MACE-MPA-0+D3(BJ) (machine-learned potential) run on monoclinic AgCdInSe₃ in Cm, (010)-oriented surface, 8.5 Å film finished: surface energy = 0.43 J/m2
r2SCAN+D3(BJ) run on Sc2GaSn3 in I41/amd, (101) surface, 8.2 Å film finished: density of states within about 0.2 eV of the Fermi level = 0.595 states/eV per atom